a free-standing (001) film of 2 cation layers cut from monoclinic (P21/c) HfO2, with 2 H2O taken up on each face per 26 Å² cell by LDA on r2SCAN+rVV10 geometries (remark: the same calculation in r2SCAN+rVV10 missed its lab check) => surface energy γ (mean of both faces, relative to the crystal and free H2O at 0 K) -0.41 J m-2, binding energy per adsorbed H2O relative to the pristine film (negative for favorable binding) -2.119 eV